clean Si(001)-2×1, band of the bend of SiH bonded to two Cl and Ge (the lower in wavenumber of 2 such; one mode per cell) at the reacting site after the step SiH2Cl2(g) → SiHCl2* + H* (at neighbouring atoms of two dimers in one row (bare Ge and bare Ge)), 2.4 nm² cell / rev-vdW-DF2 (remark: not checked against measurements; the product may have lower forms) / surface-normal component of the infrared intensity per cell 59 km/mol
amorphous SiO2 with 4.1 OH per nm², band of the torsion of OH bonded to Si (one mode per cell) at the reacting site before the step O-H* + O-Hf(C5H5)(NMe2)2* → (O)2Hf(C5H5)(NMe2)* + HNMe2 (earlier: HfCp(NMe2)3 binds at O-H and loses NMe2 as HNMe2), 1.5 nm² cell / DFT (PBEsol) (remark: not checked against measurements; one small patch, and a learned potential made the glass) / surface-normal component of the infrared intensity per cell 5.9 km/mol